Simulation summary

compound; symmetry; method; remark; ΔEf [eV/atom]
CuB2O4; C2/c; r²SCAN; not the ground state; -2.00
V₂Mo₂SSe₇; P3m1; rMS-RPBEl; doubtful: it includes the strain energy of another functional's geometry; -0.64
Ag₂CdPbS₂Se₂; Fmm2; r2SCAN-L; -; -0.32
intermetallic CdZr₂Al; P4/mmm; PET-OMAD-S (machine-learned potential); -; -0.34
Ra₂ZnTeO₆; Fm3̄m; GGA-PBEsol; -; -2.01
copper silver indium sulfide CuAgIn₂S₄; I4̄; WC; -; -0.48
potassium calcium lead bromide K₂CaPbBr₆; R3; HSE; -; -1.78
rubidium copper selenide RbCuSe; P6̄m2; SevenNet-l3i5 (machine-learned potential); -; -0.67